Li2MgSi in F-43m, #216, neutral Mg on the Li site (next to 4 Li and 4 Si), relative to the pure elements, supercell of 64 atoms | PET-OMat-S (machine-learned potential) | formation energy E_f 0.68 eV
Ti3Se5 in P-1, #2, neutral Ti vacancy (site 3 of 4), Ti-rich limit, 32-atom supercell | LDA (remark: doubtful: it includes the strain energy of another functional's geometry) | formation energy E_f 3.65 eV
Cs2Li4AsSb in Pmm2, #25, neutral Sb vacancy, relative to the pure elements, supercell of 32 atoms | SevenNet-0 (machine-learned potential) | formation energy E_f 2.37 eV
PrFe4As12 in Im-3, #204, neutral As on the Fe site, relative to the pure elements, supercell of 34 atoms | vdW-DF2 (remark: doubtful: it includes the strain energy of another functional's geometry) | formation energy E_f 4.37 eV
TiMo3Se4Te4 in P3m1, #156, neutral Mo vacancy (site 2 of 3), relative to the pure elements, supercell of 36 atoms | rVV10 | formation energy E_f 3.29 eV
In3AlAs4 in P-4m2, #115, neutral As vacancy (next to 2 Al and 2 In), relative to the pure elements, supercell of 32 atoms | LDA (remark: doubtful: it includes the strain energy of another functional's geometry) | formation energy E_f 3.18 eV
TaMnIrRh in I-4m2, #119, neutral Mn on the Rh site, relative to the pure elements, supercell of 32 atoms | PBEsol | formation energy E_f 1.10 eV
Ti2VSi3 in Amm2, #38, neutral Si on the Ti site (site 1 of 2), relative to the pure elements, supercell of 36 atoms | r2SCAN | formation energy E_f 0.95 eV